compound	system	functional	remark	result
(10-12)[1-210] symmetric tilt grain boundary in hcp Ru	uniaxial strain along the GB normal at 0 K with no lateral strain, 32-site bicrystal supercell, shortest dimension 2.7 Å, 13 Å between GBs, E_cut = 450 eV, zero strain at the clean bicrystal length, positive in tension	RPBE	-	tensile stress at 16.5% strain 33.4 GPa; tensile stress at 17.25% strain 33.4 GPa
interstitial H at the Σ5 (310)[001] symmetric tilt grain boundary in bcc Mo	0.31 nm² of GB area per H atom, stretched perpendicular to the GB plane at 0 K, in-plane lattice parameters fixed, bicrystal of 52 sites, 5.2 Å minimum width, GBs 13 Å apart, strain measured from the undoped bicrystal length, tension taken as positive	DFT-PBEsol	-	tensile stress at 0% strain -1.3 GPa; tensile stress at 3% strain 10.3 GPa; tensile stress at 6% strain 19.5 GPa; tensile stress at 9% strain 26.4 GPa; tensile stress at 12% strain 27.4 GPa; tensile stress at 12.75% strain 27.6 GPa
Σ5 (310)[001] symmetric tilt grain boundary in fcc Ag	uniaxial strain along the GB normal at 0 K with no lateral strain, 40-site bicrystal supercell, shortest dimension 4.1 Å, 13 Å between GBs, E_cut = 450 eV, zero strain at the clean bicrystal length, positive in tension	DFT-PBEsol	-	tensile stress at 14.25% strain 11.1 GPa
Σ3 (111)[1-10] symmetric tilt grain boundary in bcc W	uniaxial strain along the GB normal at 0 K with no lateral strain, 30-site bicrystal supercell, shortest dimension 4.5 Å, 14 Å between GBs, E_cut = 520 eV, zero strain at the clean bicrystal length, positive in tension	DFT-r2SCAN	-	tensile stress at 0% strain -0.4 GPa; tensile stress at 3% strain 10.8 GPa; tensile stress at 6% strain 20.7 GPa; tensile stress at 9% strain 28.7 GPa; tensile stress at 12% strain 34.4 GPa; tensile stress at 15% strain 38.8 GPa
Σ9 (221)[1-10] symmetric tilt grain boundary in CsCl-type NiAl	uniaxial strain along the GB normal at 0 K with no lateral strain, 56-site bicrystal supercell, shortest dimension 4.0 Å, 14 Å between GBs, E_cut = 450 eV, zero strain at the clean bicrystal length, positive in tension	DFT-PBEsol	a lower structure of the boundary may exist; not fully relaxed	tensile stress at 23.25% strain 15.2 GPa; tensile stress at 24% strain 14.8 GPa
a perfect crystal of C11b WSi2	pulled normal to (101) at 0 K with the lateral lattice held and no shear, in its smallest cell, which allows no slip, tension positive	RPBE	-	tensile stress at 18% strain 38.6 GPa; tensile stress at 21% strain 39.6 GPa; tensile stress at 24% strain 39.6 GPa; tensile stress at 24.75% strain 39.5 GPa; tensile stress at 25.5% strain 39.3 GPa; tensile stress at 27% strain 38.5 GPa
fcc Cu Σ5(210)[001] symmetric tilt grain boundary with substitutional Bi	0.14 nm² of GB area per Bi atom, stretched perpendicular to the GB plane at 0 K, in-plane lattice parameters fixed, bicrystal of 30 sites, 3.6 Å minimum width, GBs 12 Å apart, strain measured from the undoped bicrystal length, tension taken as positive	RPBE	not fully relaxed	tensile stress at 20.25% strain 6.0 GPa; tensile stress at 21% strain 4.8 GPa
fcc Al Σ5(210)[001] symmetric tilt grain boundary with substitutional Pb	0.18 nm² of GB area per Pb atom, stretched perpendicular to the GB plane at 0 K, in-plane lattice parameters fixed, bicrystal of 32 sites, 4.0 Å minimum width, GBs 15 Å apart, strain measured from the undoped bicrystal length, tension taken as positive	DFT-PBEsol	not fully relaxed	tensile stress at 18.75% strain 4.3 GPa; tensile stress at 19.5% strain 4.5 GPa; tensile stress at 21% strain 4.4 GPa
perfect crystal of fcc Ir	mode I loading normal to (111) at 0 K, fixed cross-section, no shear, slip suppressed by the minimum cell size, tension positive	DFT-r2SCAN	-	tensile stress at 0% strain 0.1 GPa; tensile stress at 3% strain 19.2 GPa; tensile stress at 6% strain 33.4 GPa; tensile stress at 9% strain 43.4 GPa; tensile stress at 12% strain 49.8 GPa; tensile stress at 15% strain 53.0 GPa
a perfect crystal of fcc Rh	pulled normal to (111) at 0 K with the lateral lattice held and no shear, in its smallest cell, which allows no slip, tension positive	DFT-r2SCAN	-	tensile stress at 30% strain 37.4 GPa
Σ7 (321)[-111] symmetric tilt grain boundary in fcc Au	uniaxial strain along the GB normal at 0 K with no lateral strain, 44-site bicrystal supercell, shortest dimension 5.1 Å, 12 Å between GBs, E_cut = 450 eV, zero strain at the clean bicrystal length, positive in tension	RPBE	-	tensile stress at 0% strain -0.4 GPa; tensile stress at 3% strain 2.9 GPa; tensile stress at 6% strain 5.2 GPa; tensile stress at 9% strain 6.7 GPa; tensile stress at 12% strain 7.2 GPa; tensile stress at 13.5% strain 7.2 GPa